Simulation summary

Cl_O in a-InGaZnO4, O site, originally CN = 3 with r(O–Ga) = 1.83, 1.85 Å and r(O–Zn) = 1.96 Å, EC − EF = 0, w.r.t. ½Cl2 and ½O2 by HISS (remark: a learned potential made the glass; not checked against measurements; one site in one model; the ion has left its site, so it's more like an interstitial near a neutral vacancy) -> E_f (q = -1) 3.56 eV
AlH(iPr-amd) adsorbed on Cu(111), iPr-amd: N,N'-diisopropylacetamidinate by RPBE//rev-vdW-DF2 (remark: the same calculation in rev-vdW-DF2 missed its lab check) -> formation energy taking Al(s), CH4(g), NH3(g) and H2(g) as the reference states 7.35 eV